According to ωB97X-D3(BJ), the gas-phase formation of WO(SiH3)F3 and HF from WOF4 and SiH4 by silylation has a W-Si distance (new bond in the first product) of 2.57 Å, a W-Si Mayer bond order (new bond in the first product) of 0.94, a Hirshfeld charge on the W in the first product of 0.81 e, a H-F distance (new bond in the second product) of 0.93 Å and a H-F Mayer bond order (new bond in the second product) of 0.97.